Calculated properties

adsorbate-free GaN(10-10) with one Sc incorporated in the top layer at the closest like site not bonded to the reaction center, reaction NH3(g) → NH2* + H* (dissociative adsorption; NH2 goes to the Ga atom and H to the N atom) at two bonded surface atoms (bare Ga and bare N), 1.32 nm² cell
functional: RPBE//r2SCAN+rVV10
remark: r2SCAN+rVV10 missed its lab check on barriers; the adsorbed state is at another site
forward reaction barrier from the adsorbed state: 0.89 eV